DFT results

Formula & Case & Theory & Remark & Result \\
\hline
interface model 2 of SiO$_{2}$ on Si(001) & Si dangling bond (backed by three Si, a model of the Pb1 centre) near the interface, 1.1 Å into the Si from interface 2, total charge 0, reaction: Si-H → H in one of that atom's back bonds & RPBE + transition-state theory with a kT/h prefactor & one path at one site in one model; the bonds that change differ from those named; an end point may not be fully relaxed; more than one step, with one saddle converged; the same calculation in HSE06 missed its lab check & order of magnitude, log10(k/s⁻¹), of the forward rate with zero-point vibrational energy correction at 125 °C -9.1; order of magnitude, log10(k/s⁻¹), of the forward rate with zero-point vibrational energy correction at 400 °C 0.1 \\
a C dangling bond (backed by three Si) near the interface of SiO2 on the polar faces of 4H-SiC & 0.8 Å into the 4H-SiC from interface 2, the C face, (000-1), of 4H-SiC against SiO2, total charge 0, reaction: C• + NH3 → C-NH2 + H & r²SCAN + transition-state theory with a kT/h prefactor & one path at one site in one model; not checked against measurements & order of magnitude, log10(k/s⁻¹), of the forward rate with zero-point vibrational energy correction at 125 °C -25.9; order of magnitude, log10(k/s⁻¹), of the forward rate with zero-point vibrational energy correction at 400 °C -9.8; zero-point-corrected log10 of the reverse reaction rate in s⁻¹ at 125 °C 1.3; zero-point-corrected log10 of the reverse reaction rate in s⁻¹ at 400 °C 6.3 \\